With DFT (r2SCAN), we obtain for In3Ga2P2Sb3 (R3m) an a of 4.331 Å, a unit cell dimension c of 53.41 Å, a crystallographic density Dx of 5.230 g/cm^3 and a ⟨dNN⟩ of 2.613 Å.
Calculations on Na5AgAs2 (R-3m) with PET-OMat-S+D3(BJ) (machine-learned potential) yield an elastic stiffness coefficient c44 of 8.31 GPa, a polycrystalline Poisson's ratio ν (Hill average) of 0.306, a polycrystalline longitudinal sound velocity of 3.749 km s⁻¹, a transverse sound velocity vt of the polycrystalline aggregate of 1.983 km s⁻¹ and a Debye temperature ΘD from the average sound velocity of 233.3 K.
With DFT (LDA), we obtain for the Ta-Mn-Pt-Rh compound TaMnPtRh (I-4m2) (remark: doubtful: it includes the strain energy of another functional's geometry) a heat of formation of -0.44 eV/atom.
With DFT-PBEsol, we obtain for Cu3Au-type CrPt3 a Debye temperature ΘD from the average sound velocity of 341.0 K.
Calculations on AgSnSb (P3m1) (-0.5% biaxial strain in the (0001) plane) with vdW-DF2 yield a density of states within about 0.2 eV of the Fermi energy of 0.532 states/eV per atom, a Fermi velocity averaged over the Fermi surface of 6.998 10⁵ m/s, a ΔE vs. the undeformed cell of 0.215 meV atom⁻¹ and a mean in-plane stress (negative in compression) of -0.135 GPa.
Calculations on La2ScInO6 (lanthanum scandium indium oxide) (C2/m) with DFT (LDA) (remark: doubtful) yield a reciprocal of the direction-averaged inverse hole effective mass of 1.332 m₀.
With LDA+U, we obtain for monoclinic ferric niobate (P2/c) (under biaxial strain of +2% in the (001) plane) a net magnetic moment μ of 0.83 Bohr magnetons per atom.
With HSE06+D3(BJ), we obtain for C10H2F4O2S (P-1) (remark: without LO-TO splitting) a highest optical phonon frequency at Γ of 3290 1/cm.
Calculations on the Ti-Ni compound TiNi3 (Pmmn) (at 10 gigapascals) with DFT (LDA) (remark: doubtful: the average over energy may be far from the value at the Fermi level itself, and can even change the other way) yield a density of states within about 0.2 eV of the Fermi energy of 0.461 states/eV per atom.
With DFT-PBEsol, we obtain for MnNiTe2O8 (P-3m1) (on the lattice of MnNiSe2O8) a net magnetic moment μ of 0.58 Bohr magnetons per atom.
With PET-OMat-S (machine-learned potential), we obtain for Ba6MgAu (I4/mmm) (remark: without LO-TO splitting) a highest optical phonon frequency at Γ of 166 1/cm.
Calculations on KLiAuAs (R3m) with DFT (LDA) (remark: doubtful: it includes the strain energy of another functional's geometry) yield a heat of formation of -0.48 eV/atom.
Calculations on RbBe4As3 (rubidium beryllium arsenide) (P4/mmm) with hybrid DFT (HSE06) yield a computed direct gap Eg,dir of 1.464 eV.
Calculations on C12H12CrO6 (R3) (at 0.5 gigapascals) with r2SCAN+rVV10 yield a computed VBM–CBM gap of 3.56 eV.
Calculations on Ag4La3SbO4S4 (I4mm) with DFT-PBEsol yield a computed VBM–CBM gap of 1.77 eV.
Calculations on Mn4Co8Sn3Si (manganese cobalt tin silicide) (R-3m) (lattice fixed to that of Mn4Co8Ge3Si) with DFT-PBEsol yield a density of states within about 0.4 eV of the Fermi energy of 0.427 states/eV per atom, a degree of spin polarisation around EF of 31.30 % and a highest spin moment of any atom of 3.025 Bohr magnetons.
With DFT-PBEsol, we obtain for ScInAl2N4 (P3m1) (-3% uniaxial strain along [0001]) a ΔE vs. the undeformed cell of 6.997 meV atom⁻¹ and a uniaxial tensile stress (negative in compression) of -5.436 GPa.
Calculations on Re3MoS4Te4 (R3m) with hybrid DFT (HSE06) yield a computed VBM–CBM gap of 0.00 eV.
Calculations on HfNi6Ge6 (hafnium nickel germanide) (P6/mmm) (under biaxial strain of -1.5% in the (0001) plane) with HSE12s+SOC yield a density of states within about 0.4 eV of the Fermi energy of 0.403 states/eV per atom.
Calculations on MoAs2 (Cmc21) (at 12 GPa) with AM05 yield a density of states within about 0.2 eV of the Fermi energy of 0.181 states/eV per atom.
With r2SCAN-L, we obtain for the W-Au compound WAu4 (I4/m) (remark: doubtful: the average over energy may be far from the value at the Fermi level itself, and can even change the other way) a density of states within about 0.2 eV of the Fermi energy of 0.948 states/eV per atom.
With hybrid DFT (HSE06), we obtain for Zn9Se8 (zinc selenide) (Fm-3m) (remark: doubtful: it includes the strain energy of another functional's geometry) a heat of formation of -0.55 eV/atom.
Calculations on Mn3ZnGe2 (P6/mmm) (on the lattice of Mn3SnGe2) with PBEsol+SOC yield a net magnetic moment μ of 1.11 Bohr magnetons per atom.
With DFT-PBEsol, we obtain for Cd4Hg3S2Se5 (R3m) a heat of formation of -0.29 eV/atom.
Calculations on CrRu2ZnHg (Pmmn) with DFT-PBEsol yield a minimum optical phonon frequency ω_min at the Γ point (imaginary modes negative) of 20.09 1/cm.
Calculations on 36H-carborundum (+3% [0001] uniaxial strain) with DFT-PBEsol yield a conduction-band effective mass of 0.55 m₀. Experimentally, unstrained SiC (phase not stated) has an electron mass of 0.6 m_e (mean value).
Calculations on Lu4CGa2 (I4/mmm) with SevenNet-0 (machine-learned potential) yield an atomic volume of 23.0 Å^3/atom.
With DFT (r2SCAN), we obtain for the Mg-Pd-Ga compound MgPd6Ga (P4/mmm) a density of states within about 0.2 eV of the Fermi energy of 0.938 states/eV per atom, a Hill-averaged shear modulus GH of 35.36 GPa, a Hill-averaged Young's modulus of 98.70 GPa, an elastic stiffness coefficient c11 of 172.1 GPa, an elastic stiffness coefficient c12 of 147.7 GPa and an elastic stiffness coefficient c13 of 149.2 GPa.
With DFT-PBEsol, we obtain for zinc metasilicate (ZnSiO3) (Amm2) (remark: doubtful) a reciprocal of the direction-averaged inverse hole effective mass of 1.817 m₀.
Calculations on NiLiAs (F-43m) with PET-OMat-S (machine-learned potential) yield a Hill-averaged shear modulus GH of 31.09 GPa, a Hill-averaged Young's modulus of 82.85 GPa, an elastic stiffness coefficient c11 of 120.9 GPa, an elastic stiffness coefficient c12 of 63.16 GPa, an elastic stiffness coefficient c44 of 32.67 GPa and a polycrystalline Poisson's ratio ν (Hill average) of 0.332.
Calculations on calcium hafnium sulfide (CaHfS3) (R-3) with DFT-PBEsol yield an atomic volume of 22.9 Å^3/atom.
Calculations on Hf3PdCu2Zn3 (P-62m) with MACE-MPA-0 (machine-learned potential) yield a minimum optical phonon frequency ω_min at the Γ point (imaginary modes negative) of 69.20 1/cm.